1. MoS2 multilayer with 3 layers ordered AbA, BaB, AbA from bottom to top, atomic planes listed from the bottom, A/B/C for anions and a/b/c for cations: rev-vdW-DF2 (remark: not checked against measurements) out-of-plane distance between the interfacial atomic planes of layers 1 and 2 from the bottom 3.045 angstrom, out-of-plane distance between the interfacial atomic planes of layers 2 and 3 from the bottom 3.045 angstrom